Computed values

Crystal; Case; Method; Remark; Common logarithm of an upper bound on the second-order rate coefficient in cm³ molecule⁻¹ s⁻¹ at 100 °C in the infinite-pressure limit; Common logarithm of an upper bound on the second-order rate coefficient in cm³ molecule⁻¹ s⁻¹ at 200 °C in the infinite-pressure limit; Common logarithm of an upper bound on the second-order rate coefficient in cm³ molecule⁻¹ s⁻¹ at 300 °C in the infinite-pressure limit; Common logarithm of an upper bound on the second-order rate coefficient in cm³ molecule⁻¹ s⁻¹ at 400 °C in the infinite-pressure limit
vapor-phase conversion of Ru(CO)4 into RuH(PH2)(CO)4 via PH3 oxidative addition; -; collision theory for hard spheres 5 Å across; "not checked against measurements; no saddle was found, and the real rate may be far lower; may be far slower at low pressure"; -9.4; -9.3; -9.3; -9.3
gas-phase reaction of GaF3 with CH3CH(CH3)OH to form Ga(CH3CH(CH3)O)F2 by proton transfer and HF elimination; -; collision-limit rate theory on r2SCAN-D4//ωB97X-D3(BJ); "the same calculation in ωB97M-V missed its lab check on rates; no saddle was found, and the real rate may be far lower; the pair may be trapped as a complex"; -12.3; -12.0; -11.8; -11.6
ligand-exchange pathway from Zr(C2H5)F3 + Zn(C2H5)2 to Zr(C2H5)2F2 + Zn(C2H5)F in the gas phase; -; collision-limit rate theory on r2SCAN-D4//ωB97X-D3(BJ); "not checked against measurements; no saddle was found, and the real rate may be far lower"; -25.5; -22.1; -19.9; -18.3
ligand-exchange pathway from CuI + BCl3 to CuCl + BCl2I in the gas phase; -; collision-limit rate theory on PW6B95-D3(BJ)//ωB97X-D3(BJ); "not checked against measurements; no saddle was found, and the real rate may be far lower"; -19.2; -17.0; -15.6; -14.5
ligand-exchange pathway from Ta(CH3)4Cl + Al(CH3)3 to Ta(CH3)5 + Al(CH3)2Cl in the gas phase; -; collision-limit rate theory on PW6B95-D3(BJ)//ωB97X-D3(BJ); "not checked against measurements; no saddle was found, and the real rate may be far lower"; -11.8; -11.2; -10.8; -10.5
gas-phase ligand exchange Ir(EtCp)(cod) + AlCl3 → Ir(cod)Cl + Al(EtCp)Cl2; cod: 1,5-cyclooctadiene; collision-limit rate theory on PW6B95-D3(BJ)//ωB97X-D3(BJ); "not checked against measurements; no saddle was found, and the real rate may be far lower; one step's saddle wasn't found in DFT"; -27.6; -23.4; -20.7; -18.7
the gas-phase protolysis CuI + (CH3)3CNH2 → Cu((CH3)3CNH) + HI; -; collision-limit rate theory on PW6B95-D3(BJ)//ωB97X-D3(BJ); "the same calculation in ωB97M-V missed its lab check on rates; no saddle was found, and the real rate may be far lower; the pair may be trapped as a complex"; -35.1; -29.7; -26.2; -23.7
ligand-exchange pathway from InH2Cl + AlH3 to InH3 + AlH2Cl in the gas phase; -; collision theory for hard spheres 5 Å across; "not checked against measurements; no saddle was found, and the real rate may be far lower"; -9.4; -9.3; -9.3; -9.2
protonolysis reaction ZrF4(g) + H2O2(g) → Zr(OOH)F3(g) + HF(g); -; collision-limit rate theory on r2SCAN-D4//ωB97X-D3(BJ); "the same calculation in ωB97M-V missed its lab check on rates; no saddle was found, and the real rate may be far lower"; -13.1; -12.3; -11.8; -11.4
the gas-phase ligand exchange Ta(CH3O)5 + Al(CH3)3 → Ta(CH3O)4(CH3) + Al(CH3O)(CH3)2; -; collision-limit rate theory on PW6B95-D3(BJ)//ωB97X-D3(BJ); "not checked against measurements; no saddle was found, and the real rate may be far lower; the pair may be trapped as a complex"; -9.6; -9.6; -9.5; -9.5
the gas-phase ligand exchange WH(O)2Cl + BH3 → WH2(O)2 + BH2Cl; -; collision-limit rate theory on r2SCAN-D4//ωB97X-D3(BJ); "not checked against measurements; no saddle was found, and the real rate may be far lower; the pair may be trapped as a complex"; -17.1; -15.3; -14.2; -13.4
protonolysis reaction Ta(OH)3F2(g) + H2O(g) → Ta(OH)4F(g) + HF(g); -; collision-limit rate theory on PBE0-D3(BJ)//ωB97X-D3(BJ); "the same calculation in ωB97M-V missed its lab check on rates; no saddle was found, and the real rate may be far lower"; -15.3; -14.2; -13.4; -12.8
the gas-phase ligand exchange ZrH2F2 + AlH3 → ZrH3F + AlH2F; -; collision-limit rate theory on r2SCAN-D4//ωB97X-D3(BJ); "not checked against measurements; no saddle was found, and the real rate may be far lower; the pair may be trapped as a complex"; -17.1; -15.4; -14.2; -13.4
gas-phase silylation reaction YCl3 + SiH2Cl2 → Y(SiHCl2)Cl2 + HCl; -; collision-limit rate theory on r2SCAN-D4//ωB97X-D3(BJ); "not checked against measurements; no saddle was found, and the real rate may be far lower; a species has a lower isomer; an atom bridges the metal and another atom in the product"; -31.9; -27.2; -24.1; -21.9
ligand-exchange pathway from HfHI3 + AlH3 to HfH2I2 + AlH2I in the gas phase; -; collision-limit rate theory on r2SCAN-D4//ωB97X-D3(BJ); "not checked against measurements; no saddle was found, and the real rate may be far lower; the pair may be trapped as a complex"; -14.9; -13.4; -12.3; -11.6
protonolysis reaction AlHF2(g) + H2(g) → AlH2F(g) + HF(g); -; collision-limit rate theory on r2SCAN-D4//ωB97X-D3(BJ); "the same calculation in ωB97M-V missed its lab check on rates; no saddle was found, and the real rate may be far lower"; -33.8; -28.3; -24.8; -22.3